orthorhombic Al<sub>4</sub>Ga<sub>2</sub>Sr [Cmmm, orthorhombic] by PBEsol -> volume per atom 19.5 Å³ per atom
zinc-blende GeSi, +2% biaxial strain in the (110) plane by r²SCAN -> volume per atom 22.0 Å³ per atom
cubic CGaZr<sub>3</sub> [Pm-3m, cubic] by r²SCAN-L -> volume per atom 18.2 Å³ per atom
Au₃Cs₃I₃KRb₂ [Cm, monoclinic] by HSE06 -> calculated VBM–CBM gap 3.63 eV